Calculated properties

* C (space group Fd$\bar{3}$m), substitutional Zr, charge -1, spin 1/2, about D2d symmetry, nucleus: C with 4 C at 1.51 to 1.54 Å, 5.07 Å from the atom with the most spin, mean of 8 alike: HSE06 isotropic ¹³C hyperfine coupling a 3.47 MHz, axial ¹³C hyperfine coupling b (A∥ = a + 2b) 0.05 MHz, net spin on the atom (in its Voronoi cell) 0.001 electrons
* 3C-SiC (space group F-43m), B on Si's site next to a vacancy of Si, 3C polytype, charge -1, spin 1, about Cs symmetry, nucleus: C with 1 B at 1.66 Å and 2 Si at 1.88 Å, 3.58 Å from the atom with the most spin: DD-PBE0 on HSE06 geometries (remark: the ground state is unsure; may be spin-contaminated) isotropic ¹³C hyperfine coupling a -20.7 MHz, axial ¹³C hyperfine coupling b (A∥ = a + 2b) -17.8 MHz, net spin on the atom (in its Voronoi cell) -0.417 electrons